First-principles data

formula, space group, functional, ρλ product along the least favorable axis [×10⁻¹⁶ Ω m²]
Y4PtTe2S, "P2/m, monoclinic", r2SCAN+rVV10, 43.1
Ta6FeAs2, "P-62m, hexagonal", r2SCAN, 18.4
MoMnCo6, "Pmm2, orthorhombic", r2SCAN, 31.6
Pd15Sn4Te, "P4/mmm, tetragonal", r2SCAN, 55.7